Simulation summary

At the r2SCAN+rVV10 level, the reaction RuCpEt(CO)2 → RuC9H10O2* (in which the surface's Si-N bond parts; RuCpEt(CO)2 = dicarbonyl(cyclopentadienyl)(ethyl)ruthenium) at a full inhibitor layer of acetylacetone (enol) (bound by Hacac + NH2* → C5H7O2* + NH3; 3.4 per nm²), less one molecule per cell, on amorphous Si3N4 with 4.3 NH2 and 4.3 NH per nm² (1.16 nm² cell) (remark: not checked against measurements; its edge-sharing tetrahedra may be unusually reactive; one patch of a glass that a learned potential made; the slab has a lower form) shows a transition-state level, with the zero of energy at the separated reactants of 1.32 eV, an energy barrier with respect to the adsorbed state of 2.17 eV, a change in transition-state energy on inhibition, inhibited minus uninhibited, most favourable site on each surface of 0.96 eV and a ΔE_rxn (separated reactants → adsorbed products) of 0.71 eV.
According to HSE06 on r2SCAN geometries, an O atom (bonded to 1 In, 1 Ga and 2 Zn at 1.91 to 2.36 Å) in amorphous In-Ga-Zn oxide (In:Ga:Zn = 1:1:2) (defect-free, quenched sample 3) (remark: such values missed their lab check; a learned potential made the glass; the sign means little, as η is near 1) has a ¹⁷O C_Q of 3.54 MHz.
According to DFT-r2SCAN, oxygen-vacancy–fluorine complex near the interface of an amorphous HfO₂ film on amorphous InGaZnO₄ (depth in a-HfO₂ = 1.9 Å, relative to interface 1) (remark: one site in one model; includes a wider rearrangement of the stack; a lower structure may be missing; not checked against measurements) has a binding energy versus interstitial F 5.5 Å into amorphous HfO₂, positive if bound, p-type limit with EF at the a-InGaZnO₄ VBM of -0.96 eV, an Eb(F) referenced to F interstitial 5.5 Å inside a-HfO₂, bound > 0, EF = midgap of a-InGaZnO₄ of 0.55 eV and a fluorine binding energy with respect to interstitial F 5.5 Å into amorphous HfO₂ (positive = bound), Fermi level at the conduction-band minimum of amorphous InGaZnO₄ of 0.91 eV.
At the r2SCAN+rVV10 level, Ti-doped wurtzite Al₀.₆₇Sc₀.₃₃N with Ti on 12.5% of cation sites and charge-compensating vacancies on 4.17% of cation sites (zero pressure, one Al₂₄Sc₁₆Ti₆N₄₈ SQS) shows an effective coordination number around Al of 4.0, an average bond length of Al of 1.905 angstrom, an effective coordination number around Sc of 4.2, an average bond length of Sc of 2.094 angstrom, an effective coordination number around Ti of 4.0 and an average bond length of Ti of 1.949 angstrom.
According to DFT-HSE06, an O atom (bonded to 1 H at 1.00 Å, 1 Zn at 2.11 Å and 2 In at 2.17 to 2.21 Å; bonded to the added H; 7.3 Å into the amorphous In3GaZn2O8 from the interface) at an O vacancy with added 2 H (charge +2; 6.0 Å into the amorphous In3GaZn2O8 from the interface) in a stack of Al₂O₃ on In₃GaZn₂O₈ (both amorphous) (remark: one small model of the interface; includes a wider rearrangement of the stack; the passivant doesn't stay bonded at the defect) has a ground-state intrinsic atomic orbital (IAO) charge on the oxygen atom of -0.84 e.
At the harmonic transition-state theory on rev-vdW-DF2 level, the reaction MoF2* + H* → MoF* + HF* on Mo(110) (remark: this method missed its lab check on barriers; a lower path, on which other bonds change too, may exist) shows a log10 of the site-normalized forward rate constant in s⁻¹ at unit coverages, 200 °C of -10.4, a log10 of the site-normalized forward rate constant in s⁻¹ at unit coverages, 300 °C of -6.1, a log10 of the site-normalized forward rate constant in s⁻¹ at unit coverages, 400 °C of -3.0 and a 300 °C reverse rate constant per site at unit coverages, log10(k/s⁻¹) of 9.3.
According to LAK on r2SCAN geometries, a Ga atom (neighbours O at 1.85, 1.86 and 1.87 Å; H at 1.57 Å; nearest metal Zn at 2.63 Å; 1.57 Å from the defect) at interstitial H (charge -1; as H on metal; nearest metals Ga at 1.6 Å, Ga at 2.0 Å, In at 2.6 Å, Zn at 3.5 Å and Zn at 3.5 Å) in InGaZnO₄ quenched into the amorphous state at 270 K ps⁻¹ (remark: such values missed their lab check; a learned potential made the glass; usually not the lowest form at this charge) has a ⁷¹Ga quadrupolar coupling constant C_Q of -15.2 MHz and a quadrupolar asymmetry of 0.19.
According to B3LYP-D4/C-PCM, the intermediate in the aqueous cleavage of the Si-N bond of Si(NHSiH3)2(NH2)-NH2 (a cluster model of silicon nitride) by H3PO4 (3 further explicit waters, etchant at 1 mol/L, associative path; at this point: adduct) has a Si–N(leaving group) distance of 1.986 angstrom, a Si-O bond length (entering group) of 1.670 angstrom and a bond angle between the newly attached and departing groups of 85 degrees.